Crystal  System  Functional  Remark  In 3d core-level binding energy shift relative to the In average in the defect-free film [eV]
amorphous InGaZnO$_4$ quenched at 270 K/ps  In atom (neighbours O at 2.06, 2.12, 2.15, 2.29, 2.31 and 2.45 Å; nearest metal Zn at 2.93 Å; 3.43 Å from the defect) at interstitial H (charge +1; as a hydroxyl; nearest metals Zn at 2.5 Å, Ga at 2.6 Å, In at 2.6 Å, Zn at 2.9 Å and In at 3.1 Å)  r2SCAN ΔSCF  not checked against measurements; a learned potential made the glass; without the cell's charged background, about 0.2 eV higher per unit of positive charge  -0.03